First-principles data

With PBEsol, we obtain for CoNiAl (P3m1) a density of states within about 0.2 eV of the Fermi level of 1.069 states/eV per atom, a mean Fermi velocity of 2.116 10⁵ m/s, a spin polarisation near the Fermi level of -35.89 % and a largest spin moment on one atom of 1.084 μB.
Calculations on a sheet of NbSe2 with LDA yield a density of states within about 0.2 eV of the Fermi level of 0.878 states/eV per atom.
Calculations on HfMo2N3 (P-3m1, No. 164) with PBEsol yield a density of states within about 0.2 eV of the Fermi level of 0.523 states/eV per atom.
With LDA, we obtain for CdIn2SiO6 (P4/mmm, No. 123) a density of states within about 0.2 eV of the Fermi level of 0.206 states/eV per atom.